Computed values

A substitutional germanium impurity at the aluminum site adjacent to an aluminum vacancy in AlN (aluminum nitride) (charge -1, spin 1/2, about Cs symmetry, nucleus: Al with 4 N at 1.87 to 1.93 Å, 1.87 Å from the atom with the most spin, mean of 2 alike) was studied in HSE06 hybrid DFT (remark: the isotropic part lacks core polarization), where its principal ²⁷Al hyperfine value (smallest in size) equals -26.6 MHz, its principal ²⁷Al hyperfine value (middle in size) equals -29.2 MHz and its principal ²⁷Al hyperfine value (largest in size) equals -29.8 MHz.